Computed values

1. monoclinic PbZnSeTe [No. 9]: DFT (r2SCAN) (remark: doubtful: this method may have relaxed the cell to another structure than the given one) lowest ω_opt(Γ) (< 0 if imaginary) 28.46 cm^-1, mean clamped-ion dielectric constant 10.00